Simulation summary

Compound & Space group & Method & Result \\
\hline
Hf2Al3C4 & P63/mmc & DFT (r2SCAN) & ΔH$_f$ -0.62 eV atom⁻¹ \\
CdHg$_2$PbF$_6$ & P4/nmm, no. 129 & G0W0 with spin-orbit coupling & calculated electronic band gap 4.01 eV \\
KNaAu2O4 & Amm2 & hybrid DFT (HSE06) & calculated electronic band gap 2.55 eV \\
Ga$_3$RbS$_5$ & P2$_1$, no. 4 & DFT (r2SCAN) & ρ 3.47 g/cm³; energy above the convex hull of competing phases 32 meV atom⁻¹; crystal binding energy relative to isolated atoms 3.67 eV atom⁻¹ \\